Simulation summary

Sb_Zr defect 4.3 Å beneath the Si-terminated (021) surface of ZrSi2, axes c < a < b / r2SCAN+rVV10 on rescaled rev-vdW-DF2 geometries (remark: the same calculation in rev-vdW-DF2 missed its lab check on pure metals) / ΔE_sub (Sb from SbH3(g) − 3/2 H2(g), Zr to Zr(s)): 4.16 eV
single P-for-Ni substitution 2.1 Å under the mixed Al–Ni termination of NiAl(110) / rev-vdW-DF2 (remark: this method missed its lab check on pure metals) / P_Ni defect formation energy with chemical potentials from gas-phase PH3 minus 3/2 H2 for P and the ferromagnetic elemental solid for Ni: 1.23 eV / impurity segregation energy, E(this site) − E(same site type 4.2 Å deep): -0.66 eV
one Sc-for-Si substitution 4.5 Å deep in CoSi2(111) with Si termination / RPBE on rescaled rev-vdW-DF2 geometries (remark: the same calculation in rev-vdW-DF2 missed its lab check on pure metals; the thin clean slab is slightly more stable with its upper planes slid) / formation energy of substitutional Sc on the Si site (referenced to the elemental solids): 0.45 eV / impurity segregation energy, E(this site) − E(same site type 6.1 Å deep): 0.03 eV
one In dopant at a first-layer Cu lattice site of the Cu(110) slab / RPBE on rescaled rev-vdW-DF2 geometries (remark: the same calculation in rev-vdW-DF2 missed its lab check on pure metals) / ΔE_sub (In from InH3(g) − 3/2 H2(g), Cu to Cu(s)): -2.39 eV / impurity segregation energy, E(this site) − E(same site type 3.7 Å deep): -1.06 eV
one silicon atom incorporated at the iridium lattice site 0.8 Å below the IrSi (011) surface terminated by silicon, axes b < a < c / r2SCAN+rVV10 on rescaled rev-vdW-DF2 geometries (remark: the same calculation in rev-vdW-DF2 missed its lab check on pure metals; metastable, as the impurity lies lower away from the site) / formation energy of substitutional Si on the Ir site (referenced to the elemental solids): 1.03 eV
O in place of one Si atom in the top plane of the Si-terminated hexagonal MoSi2(10-11) surface, O relaxes off the site / rev-vdW-DF2 (remark: this method missed its lab check on pure metals; metastable, as the impurity lies lower away from the site) / E_sub (O from H2O(g) − H2(g), Si to Si(s)): 0.36 eV / impurity segregation energy, E(this site) − E(same site type 4.5 Å deep): -2.56 eV
P_Nb defect 1.2 Å beneath the Si-terminated (10-12) surface of NbSi2, P relaxes off the site / BEEF-vdW on rescaled rev-vdW-DF2 geometries (remark: the same calculation in rev-vdW-DF2 missed its lab check on pure metals) / ΔE_sub (P from PH3(g) − 3/2 H2(g), Nb to Nb(s)): 1.79 eV
substitutional Sn on the Si site 3.5 Å below the Ni-terminated δ-Ni2Si(100) surface, axes b < a < c / RPBE on rescaled rev-vdW-DF2 geometries (remark: the same calculation in rev-vdW-DF2 missed its lab check on pure metals; the clean slab may be magnetic) / substitutional energy of Sn at the Si site (reference states: crystalline α-Sn and Si): 1.74 eV
I in place of one Ni atom 4.0 Å below the Ni/Si-terminated NiSi(111) surface, axes b < a < c / RPBE on rescaled rev-vdW-DF2 geometries (remark: the same calculation in rev-vdW-DF2 missed its lab check on pure metals; metastable, as a structure with a displaced host atom lies over 1 eV lower) / E_sub (I from HI(g) − ½ H2(g), Ni to FM bulk Ni): 6.30 eV
single O-for-Ru substitution 2.1 Å under the mixed Al–Ru termination of RuAl(110), O relaxes off the site / rev-vdW-DF2 (remark: this method missed its lab check on pure metals) / E_sub (O from H2O(g) − H2(g), Ru to Ru(s)): 1.45 eV / impurity segregation energy, E(this site) − E(same site type 4.2 Å deep): -0.87 eV
P_Ru in Ru(0001) (site depth 2.1 Å) / RPBE on rescaled rev-vdW-DF2 geometries (remark: the same calculation in rev-vdW-DF2 missed its lab check on pure metals) / ΔE_sub (P from PH3(g) − 3/2 H2(g), Ru to Ru(s)): 0.44 eV / impurity segregation energy, E(this site) − E(same site type 4.2 Å deep): -0.29 eV
Zr_Rh in Rh(111) (site depth 2.2 Å) / BEEF-vdW on rescaled rev-vdW-DF2 geometries (remark: the same calculation in rev-vdW-DF2 missed its lab check on pure metals) / formation energy of substitutional Zr on the Rh site (referenced to the elemental solids): -2.74 eV / impurity segregation energy, E(this site) − E(same site type 4.3 Å deep): -0.55 eV
Mg in place of one Rh atom 0.8 Å below the Si-terminated MnP-type RhSi(011) surface, axes b < a < c, Mg relaxes off the site / RPBE on rescaled rev-vdW-DF2 geometries (remark: the same calculation in rev-vdW-DF2 missed its lab check on pure metals) / formation energy of substitutional Mg on the Rh site (referenced to the elemental solids): 1.38 eV / impurity segregation energy, E(this site) − E(same site type 3.3 Å deep): -0.34 eV
Ta substituting for one Si atom in the outermost atomic layer of Si-terminated Mo3Si(110) / BEEF-vdW on rescaled rev-vdW-DF2 geometries (remark: the same calculation in rev-vdW-DF2 missed its lab check on pure metals) / formation energy of substitutional Ta on the Si site (referenced to the elemental solids): 2.35 eV / impurity segregation energy, E(this site) − E(same site type 3.2 Å deep): 0.64 eV
As_Ti in Ti(0001) (site depth 2.2 Å) / r2SCAN+rVV10 on rescaled rev-vdW-DF2 geometries (remark: the same calculation in rev-vdW-DF2 missed its lab check on pure metals; magnetic, but relaxed without spin) / ΔE_sub (As from AsH3(g) − 3/2 H2(g), Ti to Ti(s)): -2.33 eV / impurity segregation energy, E(this site) − E(same site type 4.5 Å deep): 0.32 eV
one Pt dopant at a first-layer Ir lattice site of the Ir(100) slab / RPBE on rescaled rev-vdW-DF2 geometries (remark: the same calculation in rev-vdW-DF2 missed its lab check on pure metals; the real surface reconstructs, unlike this one) / formation energy of substitutional Pt on the Ir site (referenced to the elemental solids): -0.47 eV / impurity segregation energy, E(this site) − E(same site type 3.8 Å deep): -0.65 eV
one substitutional carbon atom on the titanium sublattice 2.8 Å beneath the Si/Ti-terminated (131) facet of TiSi2 in the C54 structure, axes a < b < c, C relaxes off the site / rev-vdW-DF2 (remark: this method missed its lab check on pure metals; metastable, as a structure with a displaced host atom lies over 1 eV lower) / substitutional defect formation energy (μ_C from gaseous CH4 minus 2 H2, μ_Ti from bulk solid Ti): 5.92 eV / impurity segregation energy, E(this site) − E(same site type 4.6 Å deep): -0.25 eV
Ni_Ti defect 1.3 Å beneath the Al-terminated (110) surface of Al3Ti / r2SCAN+rVV10 on rescaled rev-vdW-DF2 geometries (remark: the same calculation in rev-vdW-DF2 missed its lab check on pure metals) / energy of substituting an atom from ferromagnetic solid nickel for titanium, with the removed atom going to solid titanium: 1.34 eV / impurity segregation energy, E(this site) − E(same site type 4.0 Å deep): 0.29 eV
Rh on Ta's site in amorphous Ta4N, mean over sites / DFT-r2SCAN (remark: not checked against measurements; a learned potential made the glass) / E_f of the substitutional defect relative to bulk Rh and bulk Ta: -0.07 eV
O_Ta in Ta(110) (site depth 2.2 Å), O relaxes off the site / rev-vdW-DF2 (remark: this method missed its lab check on pure metals) / E_sub (O from H2O(g) − H2(g), Ta to Ta(s)): 0.55 eV / impurity segregation energy, E(this site) − E(same site type 4.6 Å deep): 0.15 eV
Ge in place of one Ni atom 2.0 Å below the ferromagnetic Ni(111) surface / BEEF-vdW on rescaled rev-vdW-DF2 geometries (remark: the same calculation in rev-vdW-DF2 missed its lab check on pure metals) / Ge-for-Ni substitutional energy E_subst (reference states: pure solid Ge, pure ferromagnetic solid Ni): -0.77 eV / impurity segregation energy, E(this site) − E(same site type 4.0 Å deep): -0.01 eV
Si in place of one Al atom 2.4 Å below the Al(111) surface / RPBE on rescaled rev-vdW-DF2 geometries (remark: the same calculation in rev-vdW-DF2 missed its lab check on pure metals) / formation energy of substitutional Si on the Al site (referenced to the elemental solids): 0.44 eV / impurity segregation energy, E(this site) − E(same site type 4.7 Å deep): -0.05 eV
Cu in place of one Sc atom in the top plane of the Sc-terminated ScSi(010) surface, axes c < a < b / rev-vdW-DF2 (remark: this method missed its lab check on pure metals) / formation energy of substitutional Cu on the Sc site (referenced to the elemental solids): 1.83 eV
one N dopant at a first-layer W lattice site of the W(100) slab, N relaxes off the site / BEEF-vdW on rescaled rev-vdW-DF2 geometries (remark: the same calculation in rev-vdW-DF2 missed its lab check on pure metals; metastable, as the impurity lies over 1 eV lower away from the site) / ΔE_sub (N from NH3(g) − 3/2 H2(g), W to W(s)): -0.11 eV / impurity segregation energy, E(this site) − E(same site type 4.6 Å deep): -3.34 eV